DFT results

## tetragonal HfNb₄Si₂Sb in I4/mcm
r2SCAN results
shear modulus of elasticity: 113 GPa
Young's modulus of elasticity: 280 GPa

## hexagonal Nb₄AlC₂ in P6₃/mmc
r2SCAN results
crystal density: 6.98 g/cc
energy relative to the most stable decomposition products: -5 meV per atom
cohesive energy E_c: 6.97 eV per atom
DOS(E_F): 0.25 per eV per atom